## amorphous HfO$_{2}$ with 6.7×10¹⁴ OH/cm², GaCl3 adsorbed on a full inhibitor layer of aniline (bound by aniline + OH* → C6H6N* + H2O; 4.2 per nm²), A = 1.19 nm² per cell
HSE06-D3(BJ)//r²SCAN+rVV10 results
remark: not checked against measurements; one patch of a glass that a learned potential made
adsorption energy of the intact molecule, negative when bound: -1.14 eV

## bare TiN(100) surface, reaction MoCl5 → MoCl5* (between the inhibitors) at a full inhibitor layer of 1,2-ethanedithiol (bound by ethanedithiol → C2H5S2* + ½ H2; 3.4 per nm²), A = 1.78 nm² per cell
optB88-vdW//r²SCAN+rVV10 results
remark: not checked against measurements; its electronic state is in doubt; the adsorbed precursor is ionized, so this holds only at about one per cell; the inhibitors move aside, over an unknown barrier; the reference layer relaxed to a lower form; the top may be a constrained point on the way into the layer
activation barrier relative to the adsorbed state: 0.46 eV

## amorphous SiO$_{2}$ with 4.1×10¹⁴ OH/cm², reaction [C4H10O2Si]H* + Ru(EtCp)2 → [C4H10O2Si]Ru(EtCp)* + EtCpH (Ru(EtCp)2 = bis(ethylcyclopentadienyl)ruthenium) at a full inhibitor layer of butyltrihydroxysilane (bound by Si(nBu)(OH)3 + H* → SiC4H11O2* + H2O; 2.8 per nm²), less one molecule per cell,, lateral cell area 1.45 nm², under 10 Pa of gas
transition-state theory on rev-vdW-DF2//r²SCAN+rVV10 results
remark: not checked against measurements; an unconfirmed saddle; one patch of a glass that a learned potential made; the slab has a lower form; with estimated vibrations
Arrhenius parameter E$_{a}$ for the rate constant from the adsorbed state at 250 °C: 2.08 eV
decadic logarithm of the reverse reaction rate constant, k in s⁻¹, at 250 °C: 3.8
log10 of the reactive sticking probability at 250 °C: -19.0

## bare Ru(0001), reaction Rh(acac)3 → C15H20O6Rh* + H* (by C-H scission; Rh(acac)3 = tris(acetylacetonato)rhodium) at a full inhibitor layer of (dimethylamino)trimethylsilane (bound by SiMe3(NMe2) → SiC5H14N* + ½ H2; 1.9 per nm²), less one molecule per cell,, 1.57 nm² cell, gas at 10 Pa
transition-state theory on optB88-vdW//r²SCAN+rVV10 results
remark: not checked against measurements; a higher saddle may lie on the way; an unconfirmed saddle; assumes that the H is carried off; with estimated vibrations
log10 of the site-normalised net rate (s⁻¹) at 150 °C, parallel reactions not considered: 4.1
log10 of the site-normalised net rate (s⁻¹) at 250 °C, parallel reactions not considered: 4.1
log10 of the site-normalised net rate (s⁻¹) at 350 °C, parallel reactions not considered: 4.0